Calculated properties

SiO2 on GaN(1-100), Si atom (bonded to 4 O at 1.58 to 1.61 Å; 5.4 Å into the amorphous SiO2 from the interface) in a stack
functional: r2SCAN ΔSCF on HSE06 geometries
remark: atoms' shifts narrowly missed their lab check; one small model of the interface; the frozen core made Si's shifts 12% too large in test molecules
Si 2p BE shift (reference: mean peak position inside the amorphous SiO₂ film): -0.20 eV